Simulation summary

Compound	Case	Functional	Remark	Reaction energy with each species adsorbed separately [eV]
reaction Ru(acac)2* + H* → Ru(acac)* + Hacac* on Ru/Si-terminated CsCl-type RuSi(110)	Hacac: acetylacetone (enol), acac: acetylacetonate	optB88-vdW//rev-vdW-DF2	this method puts whole depositions too far uphill	0.45
reaction Al(CH3CH(CH2)CH3)* → Al* + CH3CH(CH2)CH3* on Al-terminated θ-CuAl2(001)	-	optB88-vdW//rev-vdW-DF2	this method puts whole depositions too far uphill	-0.22
CH₂CCH₂* + O* -> CH₂CCH* + OH* on Ir (111)	-	rev-vdW-DF2	not checked against measurements	0.09
the reaction N2H4* → NH2NH* + H* on Mo(110) precovered with 6.2 Br per nm²	1.12 nm² cell	optB88-vdW//rev-vdW-DF2	not checked against measurements	-0.98